* Cr6PAs5 [R32]: SevenNet-l3i5 (machine-learned potential) minimum optical phonon frequency ω_min at the Γ point (imaginary modes negative) 55.55 cm^-1
* Ga4SbP4As [R3m]: PET-MAD-S 1.6 (machine-learned potential) minimum optical phonon frequency ω_min at the Γ point (imaginary modes negative) 20.53 cm^-1
* MgCaF4 [No. 65]: PBE minimum optical phonon frequency ω_min at the Γ point (imaginary modes negative) 68.37 cm^-1
* Al3P2As [No. 25], strained +2.4% in shear between [001] and [100]: PBE minimum optical phonon frequency ω_min at the Γ point (imaginary modes negative) 75.75 cm^-1
* WMoN2 [No. 164]: MACE-MPA-0 (machine-learned potential) minimum optical phonon frequency ω_min at the Γ point (imaginary modes negative) 130.5 cm^-1
* CsGeI2Br [Pmmm], +2% biaxial strain in the (001) plane: PBEsol minimum optical phonon frequency ω_min at the Γ point (imaginary modes negative) -93.49 cm^-1
* MnAu2 [No. 139], pressure: 10 GPa: CHGNet 0.3.0 (machine-learned potential) minimum optical phonon frequency ω_min at the Γ point (imaginary modes negative) 95.30 cm^-1
* NaLiCu2O4 [No. 2]: PBE minimum optical phonon frequency ω_min at the Γ point (imaginary modes negative) 72.09 cm^-1
* NaZnP [No. 129]: PBEsol minimum optical phonon frequency ω_min at the Γ point (imaginary modes negative) 109.4 cm^-1
* CoCu2 [P-3m1], on the lattice of PtCu2: PET-OMat-S (machine-learned potential) minimum optical phonon frequency ω_min at the Γ point (imaginary modes negative) 92.79 cm^-1
* Li2Ga2SSe3 [P3m1]: PBE+D3(BJ) minimum optical phonon frequency ω_min at the Γ point (imaginary modes negative) -124.2 cm^-1
* HfZrGe2O8 [No. 8]: MACE-MPA-0 (machine-learned potential) minimum optical phonon frequency ω_min at the Γ point (imaginary modes negative) 81.25 cm^-1